ScInSe₂ (P6₃/mmc) by r²SCAN+rVV10 -> computed least direct gap 1.03 eV
KWO₃ (Pn3̄) by r²SCAN -> density 6.35 g/cm³, energy above competing phases 77 meV/atom, cohesive energy 5.72 eV/atom
Rb2ZnSe2 (Ibam) by r²SCAN+rVV10 -> shear modulus 9 GPa, Young's modulus 25 GPa
RbLa₄InTe₄ (P2/m) by r²SCAN+rVV10 -> formation energy -1.52 eV/atom
FeTi3TaO10 (Fdd2) by r²SCAN+U -> volume 11.8 Å³/atom
Li2GeSe2S (Cmc21), start: r²SCAN by GW (G₀W₀@r²SCAN) -> computed band gap 3.48 eV
HfTa₃Ge₄Sb₃Te (P4mm) by r²SCAN -> volume 19.6 Å³/atom
SnIrTe (P2₁/c), Va_Sn⁰ defect, Sn-rich by r²SCAN+rVV10 -> formation energy 3.72 eV
MoSiO5 (P4/n) by r²SCAN+U+rVV10 -> density 4.12 g/cm³, energy above competing phases 28 meV/atom
La₅Y₃O₁₂ (I2₁3), Va_O defect by r²SCAN, against HSE06's band edges -> O vacancy's donor level below the conduction-band bottom 0.94 eV, defect's deepest level, from the nearer band edge 1.99 eV
Ac2O2S (P-3m1) by HSE06 -> computed band gap 4.17 eV
Y₄SbTe₄ (I4/m) by PBEsol -> formation energy -1.33 eV/atom